First-principles data

Formula	Symmetry	Case	Theory	Remark	Result
HgInAlTe4	No. 82	-	DFT-r2SCAN	-	calculated direct gap Eg,dir 1.158 eV
ScAgGa	P-6m2	-	PET-OMat-S (machine-learned potential)	-	enthalpy of formation -0.4 eV per atom
TiRuAuSn	No. 119	-	DFT-PBEsol	doubtful	bulk resistivity at room temperature 192 μΩ-cm
Tl3TeBr	No. 12	under biaxial strain of +1.5% in the (100) plane	DFT-r2SCAN	-	elastic strain energy 0.910 meV atom⁻¹; half-trace of the in-plane stress tensor (compression negative) 0.237 GPa
BeCdZnS3	No. 8	-	DFT-HSE06	-	calculated direct gap Eg,dir 3.164 eV
yavapaiite-type BaZrP2O8	-	-	DFT-r2SCAN	-	maximum phonon frequency at Γ (simulation cell) 1192 1/cm
Ta3Ge2Sn	No. 156	-	DFT-PBEsol	without LO-TO splitting	highest phonon wavenumber at q = 0 (without LO–TO splitting) 221 1/cm
PdNi	No. 166	-	optB88-vdW	-	magnetization M 0.5 μ_B/atom
InBi	P4/nmm	+1.5% shear strain between [100] and [001]	DFT-PBEsol	without LO-TO splitting	highest phonon wavenumber at q = 0 (without LO–TO splitting) 117 1/cm
In4N3Sb	No. 156	in the In4N3As lattice	HSEsol+SOC	-	average DOS within approximately ±0.2 eV of the Fermi level 0.146 states/eV per atom
Cr4IrRh3	No. 139	-	DFT-r2SCAN	-	volume per atom 13 Å3/atom
Zr4GaN2S	No. 187	-	DFT-r2SCAN	-	phonon contribution to the basal-plane electrical resistivity at 300 K 27.66 μΩ-cm; phonon-limited resistivity along the c axis at 300 K 104.1 μΩ-cm; total EPC strength λ 0.504; electron mean free path λ (300 K) 4.907 nm
Ti3Pd5	No. 123	under biaxial strain of +0.8% in the (110) plane	DFT-HSE06	doubtful: the k-mesh, or the interpolation on it, may be too coarse	average DOS within approximately ±0.2 eV of the Fermi level 0.417 states/eV per atom
La3Ga2	I4/mmm	-	DFT-r2SCAN	-	volume per atom 28 Å3/atom
Cs4PdPtH4	No. 65	-	DFT-r2SCAN	-	enthalpy of formation -0.4 eV per atom
TaMnIrAl	F-43m	-0.75% uniaxial strain along [111]	MACE-MPA-0 (machine-learned potential)	without LO-TO splitting	highest phonon wavenumber at q = 0 (without LO–TO splitting) 305 1/cm